First-principles data

Crystal  Symmetry  Functional  Result
rhombohedral BrIO6Rb2  R3m  SevenNet-l3i5 (machine-learned potential)  elastic Debye temperature 188.3 K
V2CP MAX phase  P63/mmc  PET-OMat-S (machine-learned potential)  formation energy -0.71 eV per atom